LiCrO2 (space group Fd-3m) by r2SCAN+U → net magnetic moment 0.00 μB/atom